According to VASP (PBE, rigid bands), CH3/Ge2/Br under 2% tensile strain with an electron density of 2.5×10¹³ cm⁻² has a bandgap Stark shift of -17 meV, a gate voltage of 3.47 V and a capacitance equivalent thickness of 1.86 nm.
According to VASP (PBE, rigid bands), H|Ge1Si1|H at −2.5% strain with 16.5×10¹² holes per cm² has a bandgap Stark shift of 62 meV.
According to DFT-r2SCAN, H|Si2|Cl at +1% strain with 16.5×10¹² holes per cm² has a bandgap Stark shift of -31 meV, a gate voltage of -1.68 V and a capacitance equivalent thickness of 1.73 nm.
At the VASP (PBE, rigid bands) level, Br|Ge3Si2|Br at −2% strain with 20×10¹² electrons per cm² shows a bandgap Stark shift of 124 meV and a capacitance equivalent thickness of 1.47 nm.
According to VASP (PBE, rigid bands), F|Ge2|F at +0.5% strain with 5×10¹² electrons per cm² has a bandgap Stark shift of -8 meV.
According to Quantum ESPRESSO (PBE, charged gate), hole-doped H/Ge1Si1/CH3 (1.65e13 cm⁻², strain −3%) has a bandgap Stark shift of 62 meV.
According to VASP (PBE, rigid bands), H|Si3|NC at +1.5% strain with 16×10¹² holes per cm² has a bandgap Stark shift of -41 meV, a gate voltage of -1.52 V and a capacitance equivalent thickness of 1.75 nm.
According to Quantum ESPRESSO (PBE, charged gate), the Br–Si2–Br nanosheet at a tensile strain of 0.02 with 0.25 excess electrons per nm² has a bandgap Stark shift of -9 meV.
According to VASP (PBE, rigid bands), CH3|Si3|CN at −2.6% strain with 5×10¹² electrons per cm² has a bandgap Stark shift of -20 meV.
According to VASP (PBE, rigid bands), the H/Ge3/H stack at +0.5% strain and 4E12 electrons/cm² has a bandgap Stark shift of -18 meV and a gate voltage of 1.12 V.
At the VASP (PBE, rigid bands) level, H/Si5/H (strain ε = −1%, electron density ns = 1.5×10¹³ cm⁻²) shows a bandgap Stark shift of -49 meV.
According to our DFT code (LDA, charged gate), Cl/Si5/H with a hole density of 2.4×10¹³ cm⁻² under 1.5% tensile strain has a bandgap Stark shift of -2 meV, a gate voltage of -3.04 V and a capacitance equivalent thickness of 1.50 nm.
According to DFT-r2SCAN, the Cl/Si1Ge3Si1/NC stack stretched by 1% and carrying 2.45×10¹³ holes cm⁻² has a bandgap Stark shift of -44 meV, a gate voltage of -2.83 V and a capacitance equivalent thickness of 1.64 nm.
At the VASP (PBE, rigid bands) level, H|Ge4|F with 5×10¹² holes per cm² shows a bandgap Stark shift of -79 meV, a gate voltage of 0.00968 V and a capacitance equivalent thickness of 1.86 nm.
According to our DFT code (LDA, charged gate), H|Si2|Br at +1% strain with 5×10¹² holes per cm² has a bandgap Stark shift of -39 meV, a gate voltage of -0.693 V and a capacitance equivalent thickness of 1.81 nm.
At the VASP (PBE, rigid bands) level, H|Si1Ge2Si1|CH3 at +1% strain with 19×10¹² electrons per cm² shows a bandgap Stark shift of -17 meV, a gate voltage of 2.59 V and a capacitance equivalent thickness of 1.76 nm.
According to Quantum ESPRESSO (PBE, charged gate), the Cl–Si2–Br nanosheet at a tensile strain of 0.02 with 0.25 excess electrons per nm² has a bandgap Stark shift of -19 meV, a gate voltage of 1.59 V and a capacitance equivalent thickness of 1.48 nm.
According to VASP (PBE, rigid bands), CN|Si1Ge1|H at +1% strain with 6×10¹² electrons per cm² has a bandgap Stark shift of -27 meV, a gate voltage of -2.49 V and a capacitance equivalent thickness of 2.00 nm.
At the DFT code (LDA, charged gate) level, Br/Si3/H under 2.6% compressive strain at an electron density of 1.2×10¹³ cm⁻² shows a bandgap Stark shift of 28 meV and a capacitance equivalent thickness of 1.42 nm.
At the VASP (PBE, rigid bands) level, the H/Si2/H stack (1.7e13 holes/cm², +3% strain) shows a bandgap Stark shift of -6 meV, a gate voltage of -1.85 V and a capacitance equivalent thickness of 1.70 nm.
At the DFT code (LDA, rigid bands) level, a H–Ge2–H slab stretched by 1.5% and holding 16×10¹² holes per square centimeter shows a bandgap Stark shift of -8 meV, a gate voltage of -1.54 V and a capacitance equivalent thickness of 1.69 nm.
According to VASP (PBE, rigid bands), H|Si2|Cl at +2.1% strain with 25×10¹² holes per cm² has a bandgap Stark shift of -33 meV.
According to VASP (PBE, rigid bands), H|Si1Ge3|Cl at +0.25% strain with 12.5×10¹² holes per cm² has a bandgap Stark shift of -112 meV.
According to DFT-r2SCAN, H|Si4Ge1Si1|F with 6×10¹² holes per cm² has a bandgap Stark shift of -205 meV.
According to VASP (PBE, rigid bands), the CH3–Si1Ge4Si1–Br slab with +2% strain and electron doping of 2.0×10¹³ cm⁻² has a bandgap Stark shift of -95 meV, a gate voltage of 3.28 V and a capacitance equivalent thickness of 1.93 nm.
According to VASP (PBE, rigid bands), the H/Ge1Si2/H structure at 1.25E13 electrons/cm² has a bandgap Stark shift of 90 meV and a capacitance equivalent thickness of 1.71 nm.
According to DFT-r2SCAN, H|Ge2Si1|H at −1% strain with 5×10¹² electrons per cm² has a bandgap Stark shift of 81 meV, a gate voltage of 1.64 V and a capacitance equivalent thickness of 1.87 nm.
At the DFT code (LDA, charged gate) level, CCH|Si1Ge4Si1|Cl at +0.5% strain with 4×10¹² holes per cm² shows a bandgap Stark shift of -89 meV, a gate voltage of 1.01 V and a capacitance equivalent thickness of 2.23 nm.
According to our DFT code (LDA, charged gate), H|Si2|Cl at −0.5% strain with 16.5×10¹² holes per cm² has a bandgap Stark shift of -27 meV, a gate voltage of -1.54 V and a capacitance equivalent thickness of 1.70 nm.
At the Quantum ESPRESSO (PBE, charged gate) level, H/Si2Ge1/CN under 1% tensile strain at a hole density of 2.45×10¹³ cm⁻² shows a bandgap Stark shift of -105 meV.
According to Quantum ESPRESSO (PBE, charged gate), H|Si5|F at +1.5% strain with 16×10¹² electrons per cm² has a bandgap Stark shift of -121 meV.
At the VASP (PBE, rigid bands) level, Br|Si3|H with 12.5×10¹² holes per cm² shows a bandgap Stark shift of 34 meV, a gate voltage of -1.60 V and a capacitance equivalent thickness of 1.49 nm.